Computed values

Within transition-state theory on r2SCAN+rVV10, the reaction SiCl2(g) + H* → SiHCl2* (insertion in a surface bond) at a surface Ge atom next to Si on hydrogen-terminated Si(001)-2×1 surface (cell cross-section 2.36 nm² parallel to the surface) (remark: not checked against measurements) is found to have a log10 r (r in s⁻¹ per free site), from the gas phase at 1 Torr and 400 °C of 1.1, a log10 r (r in s⁻¹ per free site), from the gas phase at 1 Torr and 600 °C of 1.3, a log10 r (r in s⁻¹ per free site), from the gas phase at 1 Torr and 800 °C of 1.5, a log10 r (r in s⁻¹ per free site), from the gas phase at 1 Torr and 1000 °C of 1.6, a log10[k(400 °C)/s⁻¹], starting from the adsorbed state of 8.1 and a log10[k(600 °C)/s⁻¹], starting from the adsorbed state of 9.2.
The etch step CF4(g) → CF3 (on 1 Si) + F (on 1 Si) (CF4 breaking its C-F bond) on bare Si(100) slab with p(2×2) buckled dimer rows (simulation cell with a 1.18 nm² cross-section parallel to the surface) was studied in transition-state theory on r2SCAN+rVV10 (remark: not checked against measurements; a lower path may exist), where its log10 r (r in s⁻¹ per free site) from the gas phase at 1 Torr, 25 °C equals -12.6, its log10 r (r in s⁻¹ per free site) from the gas phase at 1 Torr, 250 °C equals -5.9, its log10 r (r in s⁻¹ per free site) from the gas phase at 1 Torr, 600 °C equals -2.1, its log10 of the kinetic constant in s⁻¹ for the adsorbed molecule passing over the barrier at 25 °C equals -5.6 and its log10 of the kinetic constant in s⁻¹ for the adsorbed molecule passing over the barrier at 250 °C equals 2.1.
Within transition-state theory on r2SCAN+rVV10, the etch step (*O)3SiF + CF3(g) → (*O)2SiF• + *OCF3 (CF3• breaking the Si-O back bond, from the O side) on α-cristobalite SiO2(101) with 4.9 F per nm² (1.63 nm² cell) (remark: this method missed its lab check on barriers; semilocal DFT tends to lower or remove radicals' barriers) is found to have a log10 r (r in s⁻¹ per free site) from the gas phase at 1 Torr, 25 °C of -49.0, a log10 r (r in s⁻¹ per free site) from the gas phase at 1 Torr, 250 °C of -27.5, a log10 r (r in s⁻¹ per free site) from the gas phase at 1 Torr, 600 °C of -15.8, a log10 of the kinetic constant in s⁻¹ for the adsorbed molecule passing over the barrier at 25 °C of -42.2 and a log10 of the kinetic constant in s⁻¹ for the adsorbed molecule passing over the barrier at 250 °C of -19.4.
The reaction Si4H10(g) → Si2H5* + Si2H5* (dissociative adsorption) at the two atoms of one dimer (bare Ge and bare Ge) on H-terminated Ge(001)-(2×1) except at the reaction site (cell cross-section 2.56 nm² parallel to the surface) was studied in transition-state theory on HSE06-D3(BJ)//r2SCAN+rVV10 (remark: r2SCAN+rVV10 missed its lab check on barriers), where its log10 r (r in s⁻¹ per free site), from the gas phase at 1 Torr and 400 °C equals 4.2, its log10 r (r in s⁻¹ per free site), from the gas phase at 1 Torr and 500 °C equals 3.7, its log10[k(300 °C)/s⁻¹], starting from the adsorbed state equals 9.7, its log10[k(400 °C)/s⁻¹], starting from the adsorbed state equals 10.0 and its log10[k(500 °C)/s⁻¹], starting from the adsorbed state equals 10.3.